Relaxed structures from a DFT study of amorphous Ta24Ti36N40; melt-quenched

They can include metastable forms, forms that only their symmetry keeps from distorting, and reference structures, such as a clean host or a free molecule. Many lattices were held, and may come from another functional. Learned potentials proposed many of the starting structures, and made any amorphous part.

A cell of the glass (56 N, 34 Ta and 50 Ti atoms), relaxed in PBEsol with its volume free:
140
Lattice="11.9314 0 0 0 11.9314 0 0 0 11.9314" pbc="T T T"
N 3.422 2.072 0.01
N 6.024 2.037 0.081
N 10.706 4.14 0.132
Ti 11.685 8.2 0.116
Ti 0.594 4.965 0.284
Ti 1.881 0.782 0.37
N 11.157 10.293 0.351
N 8.412 9.314 0.628
Ta 9.816 5.936 0.843
N 4.089 6.901 0.788
Ta 11.048 0.403 1.045
Ti 3.687 10.434 0.95
Ta 9.364 2.838 1.128
N 6.169 4.682 1.068
Ta 6.7 10.483 1.051
Ti 0.956 10.207 1.441
Ta 4.801 0.951 1.55
Ta 2.568 3.231 1.548
Ta 2.306 7.499 1.648
Ti 7.536 7.865 1.729
Ti 6.566 2.91 1.903
Ti 4.602 5.383 2.046
N 10.824 7.266 2.04
Ti 4.967 8.264 2.042
Ta 9.918 9.605 2.067
N 0.823 0.285 2.199
N 0.9 4.409 2.22
Ta 7.694 5.3 2.43
N 9.647 4.439 2.473
N 8.099 2.02 2.649
N 6.429 11.803 2.596
Ta 9.435 0.528 3.046
Ti 0.347 2.311 2.987
N 6.077 6.71 2.962
Ti 11.306 5.36 3.098
N 8.397 8.68 3.275
Ta 2.537 0.492 3.385
Ta 0.223 8.207 3.357
N 2.22 2.584 3.674
Ti 7.757 10.45 3.673
Ta 5.002 10.777 3.706
Ti 2.147 4.711 3.842
N 2.043 7.177 3.817
Ti 2.632 9.419 3.76
Ta 11.838 11.116 3.798
Ta 4.305 2.772 3.976
N 4.666 8.753 4.008
Ti 9.093 3.228 4.059
N 4.186 4.879 4.088
Ti 6.862 1.08 4.187
Ti 4.043 6.867 4.248
Ta 9.729 7.541 4.302
Ti 6.694 8.069 4.389
Ta 6.295 4.834 4.551
N 9.044 1.247 4.927
N 0.961 9.475 4.908
N 3.281 11.033 4.883
N 10.854 5.943 5.003
Ta 11.203 1.465 5.518
Ti 11.836 4.31 5.559
N 7.601 3.757 5.751
Ti 8.937 5.35 5.817
Ti 9.081 11.373 5.849
N 10.142 3.342 5.877
N 1.841 4.503 5.92
Ti 1.901 7.643 5.908
Ti 4.413 8.927 6.011
Ta 11.146 9.223 5.983
Ta 4.22 0.501 6.145
Ti 1.971 2.379 6.127
Ti 3.766 4.762 6.134
Ti 1.604 11.058 6.143
N 3.995 2.651 6.17
N 3.896 6.884 6.25
N 6.361 0.866 6.269
Ta 6.447 10.636 6.314
Ti 5.972 2.792 6.389
N 6.404 8.496 6.397
Ti 8.676 2.12 6.614
Ti 5.972 6.567 6.711
Ti 8.445 8.229 6.774
N 0.683 0.825 6.994
Ta 11.293 6.666 7.004
N 7.826 6.183 7.248
N 2.825 9.095 7.151
N 9.635 9.965 7.207
N 0.161 10.231 7.503
N 8.63 0.508 7.761
Ti 10.874 11.699 7.757
Ta 10.474 3.986 7.861
Ti 7.642 4.244 7.905
N 1.337 6.839 7.866
Ti 1.72 4.742 8.127
N 3.713 5 8.187
N 2.037 2.702 8.31
Ti 4.012 2.784 8.293
Ti 1.236 8.926 8.297
Ta 6.487 0.873 8.401
Ta 3.494 7.218 8.374
Ti 3.913 10.44 8.359
N 6.206 10.659 8.445
N 4.284 0.69 8.471
N 6.051 3.089 8.455
Ti 6.22 8.593 8.485
Ti 2.245 0.593 8.602
Ti 0.204 2.024 8.601
Ta 8.301 10.58 8.727
Ti 8.93 6.511 8.875
N 8.347 8.443 8.855
Ti 10.492 9.147 8.916
N 10.793 5.747 8.978
Ta 5.401 5.086 9.344
N 2.152 10.654 9.321
Ta 9.342 1.429 9.516
N 4.397 8.851 9.604
N 10.236 11.189 9.615
N 10.736 2.957 9.653
N 7.602 4.805 9.758
Ti 0.546 6.629 9.803
N 0.301 8.755 10.125
N 1.365 4.807 10.179
N 1.074 1.251 10.348
Ta 7.076 2.747 10.428
Ti 9.639 4.496 10.387
Ti 5.732 10.366 10.43
Ti 2.237 3.008 10.454
Ti 2.494 9.16 10.623
Ti 0.354 11.034 10.571
Ti 4.636 1.054 10.668
Ti 8.064 8.351 10.851
N 9.063 6.515 10.963
Ta 5.136 7.644 11.09
Ta 2.997 5.874 11.219
Ti 11.634 2.483 11.334
Ta 9.272 10.846 11.414
Ta 7.164 5.633 11.544
Ta 4.746 3.715 11.749
N 2.059 10.781 11.824
N 1.285 6.902 11.88
N 5.167 11.465 11.929

A cell of the glass (56 N, 34 Ta and 50 Ti atoms), relaxed in PBEsol with its volume free:
140
Lattice="11.946 0 0 0 11.946 0 0 0 11.946" pbc="T T T"
N 7.072 11.596 0.029
Ta 7.164 7 0.34
Ti 8.422 10.104 0.387
Ta 5.178 0.808 0.535
Ta 10.167 7.769 0.487
N 1.415 10.413 0.542
Ta 1.056 0.511 0.58
Ti 8.048 1.167 0.704
Ti 7.69 4.12 0.657
Ti 1.703 5.711 0.825
N 3.135 0.712 0.931
N 6.536 2.431 0.874
Ta 4.616 4.943 0.946
N 0.083 6.901 0.861
Ta 10.587 5.097 0.959
Ti 4.37 7.919 0.953
N 10.416 9.889 1.046
N 8.446 8.115 1.542
N 9.707 0.894 1.633
Ti 0.735 3.155 1.633
N 2.765 3.778 1.562
Ti 3.256 10.573 1.799
N 3.391 6.266 1.984
Ta 0.228 9.928 2.21
Ta 9.577 2.944 2.336
N 4.933 9.611 2.26
Ti 3.259 1.954 2.581
Ta 6.7 8.612 2.573
Ta 11.385 0.661 2.717
N 7.724 10.492 2.67
Ta 2.312 7.827 2.803
Ti 9.496 9.38 2.836
Ta 6.304 2.166 2.867
Ti 6.893 5.078 2.923
Ta 9.074 6.496 3.02
Ta 11.682 7.162 3.029
Ti 5.882 11.288 3.013
N 11.546 2.615 3.216
Ta 8.598 0.312 3.381
Ti 2.491 4.684 3.42
Ta 4.755 6.516 3.522
N 2.17 9.731 3.452
Ta 11.259 4.505 3.965
N 8.422 8.209 4.141
N 11.125 9.008 4.06
Ta 1.701 11.497 4.292
N 1.336 7.023 4.436
N 3.172 2.951 4.469
Ti 4.158 9.554 4.49
Ti 1.25 2.318 4.686
Ti 4.915 3.896 4.74
N 11.886 0.584 4.803
Ta 7.962 3.178 4.779
N 6.233 5.385 4.805
N 10.449 6.178 4.801
Ti 7.566 9.973 4.867
Ti 10.524 2.066 4.953
N 5.924 2.204 5.029
N 1.091 4.327 5.017
Ta 10.632 10.82 5.007
N 5.54 11.078 5.02
Ti 4.105 1.015 5.071
Ta 6.877 7.334 5.147
N 8.745 1.249 5.212
N 4.858 7.711 5.229
Ti 0.942 8.919 5.189
Ti 6.897 0.551 5.469
Ti 2.986 7.017 5.516
Ti 9.876 7.864 5.723
N 2.224 0.6 5.973
Ti 0.386 6.109 6.007
Ti 2.67 4.025 6.316
N 2.761 8.781 6.342
N 8.263 6.373 6.379
Ta 9.616 4.864 6.53
N 6.862 9.037 6.63
Ti 0.176 0.393 6.799
N 7.888 3.457 6.888
N 4.683 4.212 6.891
Ti 6.641 5.12 6.915
N 11.914 7.93 6.861
Ti 5.524 2.383 7.036
Ta 2.729 10.671 6.951
N 2.187 6.042 7.06
Ti 4.82 8.345 7.131
Ta 9.075 1.607 7.21
Ti 5.797 10.753 7.229
N 10.269 11.557 7.193
Ta 8.637 10.332 7.28
N 11.441 4.998 7.531
Ti 2.611 1.463 7.646
Ti 11.271 9.702 7.623
Ti 7.707 7.597 7.817
Ti 11.65 2.97 7.933
N 9.537 8.568 7.89
Ta 4.115 5.945 7.965
N 1.904 3.186 8.244
Ta 1.776 8 8.24
N 6.06 6.61 8.256
Ta 10.747 6.867 8.374
Ta 1.304 5.127 8.703
Ti 7.527 3.12 8.802
N 5.713 2.388 8.971
Ti 3.936 3.55 8.986
N 3.778 7.854 9.023
N 2.819 11.832 9.126
N 8.717 1.466 9.218
Ti 1.164 10.7 9.233
Ti 10.523 0.336 9.325
Ti 3.941 9.872 9.318
N 5.826 10.94 9.376
Ta 4.675 0.69 9.501
N 11.168 2.306 9.778
Ti 1.192 1.518 9.857
Ti 5.725 7.841 9.921
N 0.667 8.886 9.873
Ti 7.719 11.827 9.922
Ti 8.821 8.715 9.977
Ti 6.16 5.36 10.153
N 10.299 7.477 10.337
N 9.358 10.714 10.306
Ti 3.359 6.17 10.507
N 7.759 4.013 10.561
Ta 9.152 5.634 10.595
N 0.163 11.856 10.634
Ti 9.352 2.704 10.71
Ti 0.255 6.923 10.673
N 1.539 5.263 10.783
Ta 5.909 2.871 10.946
Ta 11.912 3.926 10.877
N 4.275 4.169 10.913
N 7.174 8.848 11.043
Ti 11.22 10.187 11.157
Ti 2.963 11.394 11.223
Ta 5.644 10.217 11.415
N 5.175 6.615 11.524
N 3.764 9.46 11.598
N 1.072 2.423 11.702
Ti 1.924 8.748 11.714
Ti 3.073 2.639 11.838

A cell of the glass (56 N, 34 Ta and 50 Ti atoms), relaxed in PBEsol with its volume free:
140
Lattice="12.0283 0 0 0 12.0283 0 0 0 12.0283" pbc="T T T"
N 3.67 0.41 0.405
N 4.401 6.56 0.375
N 8.291 9.928 0.428
N 6.957 1.329 0.483
Ti 0.742 3.718 0.481
N 5.708 9.465 0.657
N 10.941 11.048 0.69
N 1.121 1.855 0.808
N 9.421 4.996 0.794
Ti 3.96 8.514 0.801
N 5.624 3.49 0.877
Ta 2.68 5.632 0.946
Ta 7.041 11.465 0.994
Ti 8.965 1.627 1.314
Ta 7.406 4.704 1.354
N 7.019 6.73 1.757
N 0.492 8.419 1.763
Ta 0.561 10.495 1.793
Ta 4.517 11.067 1.837
Ti 2.334 0.815 1.932
Ti 0.306 6.415 1.895
Ta 9.156 6.779 1.944
Ti 7.237 8.806 1.866
Ti 9.551 10.678 2.158
Ta 6.525 2.173 2.384
Ta 10.584 4.322 2.435
N 9.323 8.75 2.416
Ta 11.702 1.566 2.523
Ti 4.456 3.722 2.688
N 3.766 9.315 2.736
Ti 2.164 8.175 2.872
N 9.971 2.512 3.033
N 1.935 6.129 2.982
N 2.901 2.253 3.229
N 10.78 6.323 3.198
Ta 1.757 4.007 3.285
N 6.429 4.132 3.332
Ta 11.159 8.446 3.286
N 0.944 11.943 3.262
Ti 6.765 6.175 3.694
Ta 6.935 11.355 3.672
N 4.882 11.251 4.007
Ta 9.263 0.948 4.101
Ti 4.381 1.204 4.063
Ta 8.358 3.643 4.089
N 5.072 7.021 4.122
Ti 2.728 10.839 4.05
N 9.034 10.897 4.149
Ti 8.513 8.89 4.29
Ta 5.092 9.123 4.317
N 3.613 4.34 4.533
Ti 1.496 1.399 4.612
Ta 0.311 6.137 4.645
Ta 3.239 6.373 4.62
Ta 11.392 11.02 4.555
Ti 9.418 6.211 4.748
N 7.58 6.985 5.336
N 2.967 0.287 5.417
N 9.312 2.53 5.535
Ti 5.343 3.695 5.458
Ta 1.463 8.611 5.706
N 5.271 1.719 5.938
N 1.56 2.784 6.025
N 1.793 6.362 6.14
Ta 10.806 8.408 6.103
Ta 8.354 11.061 6.137
Ti 4.976 11.707 6.059
Ti 7.384 1.649 6.184
N 10.855 6.17 6.173
Ta 5.545 6.889 6.171
N 0.072 10.071 6.322
Ti 10.502 4.075 6.369
Ti 2.67 4.369 6.364
Ti 7.607 5.174 6.632
Ti 10.247 1.198 6.656
Ti 1.617 11.315 6.695
Ti 3.23 1.735 6.759
Ti 7.92 8.349 6.775
N 5.938 8.705 6.884
Ta 3.837 9.287 6.867
N 6.745 11.928 7.18
N 4.19 3.491 7.404
Ti 0.373 6.098 7.532
N 9.132 4.461 7.709
Ta 3.089 6.83 7.695
Ta 0.626 2.338 7.773
Ta 9.591 6.549 7.835
N 9.849 8.684 7.929
Ti 10.824 10.594 7.912
N 11.579 0.506 8.027
N 8.829 1.431 7.974
N 12.002 4.223 8.018
N 2.086 0.789 8.085
Ti 6.081 10.291 8.079
Ti 5.389 2.053 8.218
Ta 5.345 5.002 8.367
Ti 7.997 3.067 8.689
N 4.034 8.485 8.822
Ti 5.955 7.752 8.924
Ta 3.668 11.804 8.944
Ti 7.543 0.201 9.037
N 0.203 9.902 9.073
N 1.453 7.077 9.221
Ti 2.048 9.109 9.238
Ti 8.565 9.458 9.183
Ti 10.456 4.527 9.314
Ti 11.349 7.907 9.3
Ta 3.232 3.6 9.357
N 9.354 11.275 9.39
Ti 0.9 11.874 9.397
Ti 10.222 0.984 9.454
N 3.971 1.689 9.82
N 6.693 1.832 9.787
N 5.516 11.209 9.801
N 9.744 6.465 9.972
Ti 1.232 5.281 10.189
N 5.661 6.109 10.173
Ta 7.749 5.749 10.3
N 8.608 3.853 10.355
Ta 3.703 7.098 10.41
N 7.444 8.065 10.387
Ti 6.541 9.889 10.926
N 11.628 4.307 10.996
Ta 11.658 10.001 11.045
Ti 5.326 0.744 11.055
N 2.89 8.886 11.166
Ti 2.624 1.774 11.359
Ti 7.076 2.914 11.362
N 2.604 4.037 11.417
N 11.261 8.043 11.437
Ti 9.332 11.317 11.429
N 9.875 1.322 11.45
Ta 9.164 8.325 11.504
Ti 4.843 4.695 11.579
Ta 2.437 10.83 11.616
Ti 9.978 3.351 11.68
Ti 10.826 6.057 11.681
Ti 11.774 0.721 11.95
Ti 1.199 7.956 11.918
Ti 6.252 7.218 11.952
